Computed values

With optB88-vdW//rev-vdW-DF2, we obtain for the bond-breaking step that turns adsorbed SiI2 into adsorbed SiI plus iodine adatom on Co/Si-terminated CoSi2(110) (remark: the same calculation in rev-vdW-DF2 missed its lab check; an adsorbate has partly split) an energy barrier for the surface reaction from the adsorbed initial state of 0.24 eV.
Calculations on an Y dopant on a Ti site (YTi) in anatase TiO2 (I41/amd, no. 141) (net spin moment: 2 μB for charge +1, 1 μB for charge 0) with DD-r²SCAN (remark: the same atoms are lower as another defect; such values missed their lab check) yield a 1D effective phonon energy ħΩ, charge +1, +1/0 CCD of 36 meV, a Franck–Condon energy E_FC in final charge state 0, from the ground-state geometry of initial charge state +1 of 1.56 eV, a dimensionless Huang–Rhys coupling constant S for the defect relaxing in charge state 0 from its charge +1 geometry of 36, a 1D effective phonon energy ħΩ, charge 0, +1/0 CCD of 39 meV and an emission FWHM at 0 K for electron capture in charge state +1 of 0.60 eV.
Calculations on interstitial C diffusion in V2N (P-31m, no. 162) (via a kick-out step in which C replaces a lattice N atom) with PBEsol on rescaled r²SCAN geometries (remark: not checked against measurements; the lowest interstitial has a host atom off its site, which may take a high barrier to reach; in the undisturbed crystal it would dissolve less, bind to vacancies more strongly and perhaps move faster) yield an E_m (3D diffusion, without ZPE) of 2.82 eV and a migration energy E_m for three-dimensional diffusion including r2SCAN ZPE of 2.78 eV.
Calculations on the 18 O atoms (those within 4 Å of the defect) at an O vacancy with one H 3.1 Å away (charge -1; as H on metal; the missing O was bonded to 3 Ga; the metals nearest to the vacant site are Ga at 1.6 Å, Ga at 2.3 Å, Ga at 2.6 Å, Ga at 3.0 Å and Zn at 3.2 Å) in amorphous In-Ga-Zn oxide (In:Ga:Zn = 1:4:1) with r²SCAN (remark: not checked against measurements; a learned potential made the glass; it may ionize in a larger cell; metals trap two of the electrons, and in HSE06 such forms are almost never as stable as charge +1; includes a lasting rearrangement of the glass; without the cell's charged background, about 0.2 eV higher per unit of positive charge) yield a mean O 1s binding energy shift in the initial-state approximation, relative to the same atoms without the defect of -0.07 eV.
Calculations on the ligand transfer F* + MoO2Cl2 → Cl* + MoO2FCl, which hands Cl to a top La atom (originally bonded to 9 F) on (0001) facet of LaF3 (1.33 nm² surface cell) with RPBE//r²SCAN+rVV10 (remark: r2SCAN+rVV10 missed its lab check on barriers; a higher saddle may lie on the way; a lower path may exist; other bonds change too) yield a barrier for the reverse step, starting from the adsorbed products of 0.27 eV.
Calculations on an O vacancy near the SiO2/Al0.25Ga0.75N interface, polar faces of Al0.25Ga0.75N (1.0 Å into the amorphous SiO2 from interface 1, the metal face, (0001), of Al0.25Ga0.75N against SiO2, at a site bonded to 1 Al + 1 Si, Fermi level at the VBM of Al0.25Ga0.75N, against O2 molecules) with HISS (remark: one site in one model; not checked against measurements) yield a ΔH_f (q = +1) of 3.74 eV, a ΔH_f (q = 0) of 6.10 eV and a ΔH_f (q = -2) of 15.04 eV.
With r²SCAN+rVV10, we obtain for an IrO2(110)/BaTiO3(001)/IrO2(110) capacitor (P4mm film, O-terminated electrodes) under short-circuit conditions (11 cation planes thick, ending in BaO, rutile IrO2 strained to fit the film, single domain, polarity named as it started, at the interface that the polarization points toward) (remark: not checked against measurements; the film didn't stay uniform, so its phase and any polarization are only the starting ones; an interface reacted) an interlayer spacing between the last cation layer of the film and the first electrode layer of 2.00 Å, a corrugation of the electrode plane nearest the film of 0.04 Å, a Bader charge summed over the near half of the electrode, per interface area of -1.83 e/nm², a ⟨q_Bader⟩ of the film's outermost O atoms of -1.17 e and a signed distance from the film's outermost cation plane to its outermost oxygen atom (outward positive) of 1.07 Å.
With rev-vdW-DF2, we obtain for the SiBrI2–ScSi(010) adsorption system (scandium/silicon surface termination, Miller indices in the c < a < b setting) (remark: this method missed its lab check; some starts fell apart, so it may be short-lived) a formation energy relative to HBr(g), SiH4(g), HI(g) and H2(g) of -5.04 eV.